DFT results

compound	system	method	remark	nuclear quadrupole interaction constant C_Q(¹¹⁵In) [MHz]
amorphous InGaZnO4 (cooled at 270 K/ps)	In atom (bonded to 5 O; 3.86 Å from the defect) at an O vacancy (charge 0; the missing O was bonded to 2 In and 1 Ga; nearest metals Ga at 1.7 Å, In at 2.0 Å, In at 2.5 Å, Zn at 2.9 Å and In at 3.0 Å)	LAK on r2SCAN geometries	such values missed their lab check, which had only other elements; a learned potential made the glass	76